We ran r2SCAN on Ru at the Σ13 (431)[-111] symmetric tilt grain boundary in fcc Cu (one solute atom per 0.98 nm²) (remark: not checked against measurements) and found that its surface segregation energy from a substitutional site in bulk Cu, solute at its most stable site on either fracture surface (negative if bound) is 0.01 eV.